crystal	symmetry	system	method	remark	result
HF-mediated oxidation of the Si-H linkage of cluster SiH2(GeH3)-H (SiGe model) by peracetic acid in H2O	-	+3 explicit H2O, [preassociated etchant] = 1 M, stepwise oxidation	ωB97M-V/SMD//B3LYP-D4	this method missed its lab check; no saddle was found, so a constrained structure stands in for it	ΔE_elec of TS1 (Si–O formation, H transfer) vs. separated reactants 55.7 kJ mol⁻¹
isolated Mg adatom on W(211)	-	-	RPBE	the same calculation in r2SCAN+rVV10 missed its lab check on barriers	adatom migration barrier for hopping in the most favourable direction 0.233 eV; activation energy for surface diffusion by hopping, second-lowest-barrier direction 0.994 eV
gallium zinc oxide (amorphous, 1 Ga per 5 Zn)	-	O atom (bonded to 2 Ga and 1 Zn; 2.97 Å from the defect) at an O vacancy (charge 0; the missing O was bonded to 2 Ga and 1 Zn; nearest metals Ga at 1.6 Å, Ga at 1.8 Å, Zn at 2.5 Å, Zn at 3.0 Å and Zn at 3.4 Å)	r²SCAN	not checked against measurements; a learned potential made the glass; with the core hole its sign may differ	initial-state O 1s core-level binding energy shift relative to the O average in the defect-free film 0.04 eV; ΔEB(O 1s, initial state) with respect to the same site in the defect-free cell -0.09 eV
H interstitial in amorphous In-Ga-O (In:Ga = 2:1)	-	180-atom supercell, sample 3	DD-PBE0	a learned potential made the glass; the activation energy is too high, to judge by measurements	long-range migration enthalpy Em from the ground-state site, q = +1 1.37 eV
m-HfO2	-	Te_O center, charge +1, spin 1/2, on the O site with 3 Hf at a mean 2.08 Å, about C1 symmetry, nucleus: O with 4 Hf at 2.08 to 2.33 Å, 2.84 Å from the atom with the most spin	HSE	this charge is never the stable one	¹⁷O A-tensor eigenvalue of smallest magnitude -7.44 MHz; ¹⁷O principal hyperfine coupling constant (middle by magnitude) -7.53 MHz; oxygen-17 hyperfine interaction tensor eigenvalue farthest from zero -13.9 MHz; core spin-polarisation contribution to A_iso(¹⁷O) 1.52 MHz
alpha-Al2O3	R-3c	Ga on Al's site next to La on Al's site, charge -1, spin 1/2, about C1 symmetry, nucleus: O with 3 Al at 1.81 to 1.92 Å and 1 Ga at 1.98 Å, 1.98 Å from the atom with the most spin	HSE	this charge is never the stable one	¹⁷O A-tensor eigenvalue of smallest magnitude -147 MHz; ¹⁷O principal hyperfine coupling constant (middle by magnitude) -147 MHz; oxygen-17 hyperfine interaction tensor eigenvalue farthest from zero -199 MHz; core spin-polarisation contribution to A_iso(¹⁷O) 11.7 MHz
MgZn7Se8	F-43m, cubic	Pd_i center, ordered structure, atoms exchanged with the bulk elements	rev-vdW-DF2 with HSE06 band edges	a lower state may be missing; not checked against measurements	defect formation energy E^f for a mid-gap Fermi level 1.54 eV; most stable charge state with the Fermi level at midgap 0.00 e
gas-phase reaction of Ir(acac)(CO)2 with GeH4 to give IrH(CO)2 and GeH3OC(CH3)(CHC(CH3)(O)) by ligand exchange	-	acac: acetylacetonate	transition-state theory with Eckart tunneling on r2SCAN-D4//ωB97X-D3(BJ)	not checked against measurements	log₁₀ of the rate coefficient in cm³ molecule⁻¹ s⁻¹ at 100 °C in the high-pressure limit -36.5; log₁₀ of the rate coefficient in cm³ molecule⁻¹ s⁻¹ at 200 °C in the high-pressure limit -30.0; log₁₀ of the rate coefficient in cm³ molecule⁻¹ s⁻¹ at 300 °C in the high-pressure limit -26.2; log₁₀ of the rate coefficient in cm³ molecule⁻¹ s⁻¹ at 400 °C in the high-pressure limit -24.1
rhombohedral perovskite LaAlO3	-	(Hf_Al + Sr_La) complex, minimum-energy configuration at every charge state	HSE	rough, as the host's stress is far from linear; the supercell may bias an open shell's anisotropy; not checked against measurements	dΔE_f/dε for (001) in-plane biaxial strain (positive in tension), q = +1, εF = 0 at the VBM -334 meV/%; strain sensitivity of the defect formation energy under [100] uniaxial tensile stress, signed minimum over orientations (q = +1, Fermi level at VBM) -110 meV/%; formation energy change per unit tensile strain under [100] uniaxial stress, highest value over orientations, q = +1, EF at the valence band maximum -45 meV/%
HCO adsorbed on Rh(111) precovered with 1.9 (EtCp) per nm²	-	1.57 nm² cell	optB88-vdW//rev-vdW-DF2	the same calculation in rev-vdW-DF2 missed its lab check on clean surfaces	formation energy taking CH4(g), H2O(g) and H2(g) as reference states 1.09 eV
galena (PbS)	Fm-3m, cubic	H_S center	r2SCAN+rVV10	-	Bader charge on H for defect charge state q = +1 -0.45 e
reaction Si2H6* → 2 SiH3* on Si-terminated tetragonal MoSi2(112) precovered with 1.8 C6H6 per nm²	-	slab area 1.65 × 10⁻¹⁴ cm² per cell	harmonic transition-state theory on r2SCAN+rVV10//rev-vdW-DF2	the same calculation in rev-vdW-DF2 missed its lab check on clean surfaces' barriers; an adsorbed state may be short-lived	log10 of the backward rate constant in site⁻¹ s⁻¹ at 300 °C and unit coverages -4.1